First-principles data

According to PET-OMAD-S+D3(BJ) (machine-learned potential), orthorhombic GeSbSe in #52 has a shear modulus (Hill average) of 14.85 GPa, a Young's modulus (Hill average) of 38.68 GPa, a Poisson's ratio (Hill average) of 0.302, a longitudinal speed of sound in a polycrystal of 3.036 km/s, a transverse speed of sound in a polycrystal of 1.616 km/s and an elastic Debye temperature of 180.0 K.
According to r2SCAN+D3(BJ), monoclinic HfTaSi2O8 in #12 has a lattice constant a of 14.54 Å, a lattice constant b of 2.904 Å, a lattice constant c of 6.926 Å, a density of 6.175 g/cm³, a mean distance to the nearest neighbour of 1.768 Å and a β of the conventional cell of 91.18 °.
At the DFT (PBEsol) level, tetragonal AlBN2 in #115 (+2% equibiaxial strain in (110)) shows a calculated band gap of 2.93 eV.
At the DFT (PBEsol) level, monoclinic Pd7Se2 in #14 (-3.6% equibiaxial strain in (010)) shows a density of states within about 0.4 eV of the Fermi level of 0.574 states/eV per atom, an energy relative to the unstrained cell of 20.27 meV/atom and a mean in-plane stress, positive in tension of -5.882 GPa.
According to PET-OMat-S (machine-learned potential), orthorhombic Cu3In5Sn3Sb in #38 has a bulk modulus of 47 GPa.
According to DFT (PBEsol), trigonal ordered Ga0.5Sc0.5N in #156 (remark: without LO-TO splitting) has a highest zone-center phonon of 617 cm⁻¹.
At the DFT-LDA level, α-ZrNI in #59 shows a volume of 23.2 Å³ per atom.
According to DFT (PBEsol), rhombohedral ordered Mg0.5Zn0.5O in #166 (+3.6% [11-20]/[1-100] shear strain) has an electron effective mass of 0.26 electron masses.
According to DFT-LDA, Ge2N2O in Cmc21 (-3.6% biaxial strain in the (100) plane, other dimensions held) has a hole mass (harmonic mean over directions) of 1.956 m_e.
At the DFT (PBEsol) level, monoclinic PtPdCd2 in #12 shows a density of states within about 0.2 eV of the Fermi level of 0.475 states/eV per atom and a mean Fermi velocity of 6.348 10⁵ m/s.
According to LAK, rhombohedral Ag2NiO2 in #166 has a density of states within about 0.2 eV of the Fermi level of 0.400 states/eV per atom, a spin polarisation near the Fermi level of 82.97 % and a largest spin moment on one atom of 0.967 μB.
According to DFT (PBEsol), trigonal YLu2F9 in #164 has a shear modulus (Hill average) of 45.04 GPa, a Young's modulus (Hill average) of 115.7 GPa, an elastic constant C11 of 166.7 GPa, an elastic constant C12 of 50.20 GPa, an elastic constant C13 of 19.22 GPa and an elastic constant C33 of 312.7 GPa.